First-principles data

r²SCAN run on Au [Fm-3m], Co migration by the vacancy mechanism, on Au's site, paired with a vacancy of Au finished: QTAIM charge of Co in the ground-state configuration = 0.66 e, local magnetic moment on Co in the most stable configuration = 2.06 μB, relaxation volume Ω_rel of the lowest-energy state = -11.1 Å^3, minimum Co-Au distance in the ground state = 2.85 Å
r²SCAN on r²SCAN+rVV10 geometries run on adsorbate-free Co(0001), surface Co atom (bonded to 9 Co, and to N and C of the adsorbate; 0.2 Å above the adsorbate-free surface's top heavy atom) beside the adsorbed product of the step NMe2* → MeN=CH2* + H* (earlier: NMe2 is adsorbed alone), θ = 1.19 nm⁻² (remark: the product may have lower forms) finished: initial-state Bader charge of Co (no core hole) = 0.14 e, Bader charge on Co in the core-hole state, including the charge of the hole = 0.05 e, ground-state local spin moment of Co = 1.47 μB, Co atomic spin moment (core-hole state) = 0.32 μB